DFT results

amorphous In-Ga mixed oxide with a molar In-to-Ga ratio of 3:1, O atom (bonded to 1 In and 2 Ga; 3.42 Å from the defect) at an O vacancy (charge +2; the missing O was bonded to 2 In and 1 Ga; nearest metals In at 2.4 Å, In at 2.5 Å, Ga at 3.0 Å, In at 3.2 Å and Ga at 3.4 Å) / LAK on r2SCAN geometries (remark: such values missed their lab check; a learned potential made the glass; the sign means little, as η is near 1) / electric quadrupole coupling constant C_Q of the O-17 nucleus 4.89 MHz
amorphous phase of In-Ga-Zn-O with 5:1:3 cation stoichiometry, O atom (bonded to 3 In and 1 Zn; 2.53 Å from the defect) at an O vacancy holding two H (charge 0; as two H on metals; the missing O was bonded to 3 In and 1 Zn; nearest metals In at 2.0 Å, In at 2.5 Å, Zn at 2.5 Å, In at 2.7 Å and In at 2.8 Å) / HSE06 on r2SCAN geometries (remark: such values missed their lab check; a learned potential made the glass; includes a lasting rearrangement of the glass) / electric quadrupole coupling constant C_Q of the O-17 nucleus 2.90 MHz
amorphous InGaZnO4 of low density (5.24 g/cm³), O atom (bonded to 1 Ga and 2 Zn; 3.27 Å from the defect) at interstitial H (charge -1; as H on metal; nearest metals Ga at 1.5 Å, Ga at 2.8 Å, Zn at 3.0 Å, Ga at 3.1 Å and Zn at 3.7 Å) / LAK on r2SCAN geometries (remark: such values missed their lab check; a learned potential made the glass; usually not the lowest form at this charge) / electric quadrupole coupling constant C_Q of the O-17 nucleus 4.41 MHz
amorphous In-Zn mixed oxide with a molar In-to-Zn ratio of 1:3, O atom (bonded to 3 In and 1 Zn; to 2 In and 1 Zn without the defect; 3.57 Å from the defect) at an O vacancy (charge +2; the missing O was bonded to 4 In; nearest metals In at 2.2 Å, In at 2.5 Å, In at 2.6 Å, In at 2.6 Å and Zn at 2.9 Å) / HSE06 on r2SCAN geometries (remark: such values missed their lab check; a learned potential made the glass) / electric quadrupole coupling constant C_Q of the O-17 nucleus -2.56 MHz